1. Hg3Zn2Te5 (space group Cm), neutral Zn vacancy (site 1 of 2), 30-atom cell: HSE06 theoretical widest band gap in the vicinity of the Fermi level 0.553 eV, theoretical energy separation between the highest filled and lowest empty states 0.000 eV
2. Al6 Ca1 Pd4 (space group P-6m2, No. 187), point defect Pd_i[0], supercell size: 33 atoms: r2SCAN displacement d_max of the most displaced host atom 0.469 Å